Formula & System & Method & Remark & C_Q(⁶⁷Zn) [MHz] \\
\hline
melt-quenched amorphous InGaZnO$_{4}$ (quench rate 3 K/ps) & Zn atom (bonded to 5 O; 3.89 Å from the defect) at an O vacancy (charge +2; the missing O was bonded to 2 In, 1 Ga and 1 Zn; nearest metals Zn at 2.0 Å, In at 2.4 Å, Ga at 2.6 Å, In at 2.8 Å and Zn at 3.2 Å) & LAK on r2SCAN geometries & such values missed their lab check; a learned potential made the glass & -30.2 \\